DFT results

When interstitial Ta in diamond cubic Si (space group Fd-3m) (charge +1, spin 1, about C3v symmetry, nucleus: Si with 4 Si at 2.34 to 2.46 Å and 1 Ta at 2.81 Å, 2.81 Å from the atom with the most spin, mean of 3 alike) is calculated with HSE06 (remark: the ground state is unsure; sensitive to the k-mesh), the net spin on the atom (in its Voronoi cell) is 0.060 electrons, the net p spin on the atom (in its PAW sphere) is 0.011 electrons and the net d spin on the atom (in its PAW sphere) is 0.002 electrons.
When Si_Hf in ferroelectric orthorhombic HfO₂ (charge +1, spin 1/2, about C1 symmetry, nucleus: Hf with 7 O at 2.10 to 2.24 Å, 3.62 Å from the atom with the most spin) is calculated with PBEsol on HSE06 geometries (remark: the electron may be partly the host's own), the net spin on the atom (in its Voronoi cell) is 0.000 electrons.
When Cr on Si's site in 4H-SiC (space group P63mc) (4H polytype, charge -1, spin 3/2, on the quasi-cubic site of Si, about Cs symmetry, nucleus: Si with 4 C at 1.85 to 1.89 Å, 3.08 Å from the atom with the most spin, mean of 4 alike) is calculated with HSE06, the net spin on the atom (in its Voronoi cell) is 0.019 electrons, the net s spin on the atom (in its PAW sphere) is 0.005 electrons and the net p spin on the atom (in its PAW sphere) is 0.006 electrons.
We ran DD-PBE0 on HSE06 geometries on the (As_Si + Al_Si) complex in alpha-quartz SiO₂ (charge -1, spin 1/2, about C1 symmetry, nucleus: Si with 4 O at 1.61 to 1.62 Å, 3.12 Å from the atom with the most spin) (remark: this charge is never the stable one) and found that its net spin on the atom (in its Voronoi cell) is 0.003 electrons.